Computed values

Cd2SSe in P3m1, +1.5% uniaxial strain along [0001] / GGA-PBE (remark: without LO-TO splitting) / maximum zone-center phonon frequency (no LO-TO splitting) 244 cm-1
ordered Mg₀.₂₅Cd₀.₅Zn₀.₂₅S in P3m1 / PET-OMAD-S (machine-learned potential) (remark: without LO-TO splitting) / maximum zone-center phonon frequency (no LO-TO splitting) 375 cm-1